- Nb6AlSn [Pm-3]: DFT (LDA) (remark: doubtful: it includes the strain energy of another functional's geometry) alloy formation enthalpy from the Pm3̄n parent compounds Nb₃Al and Nb₃Sn 3.219 meV atom⁻¹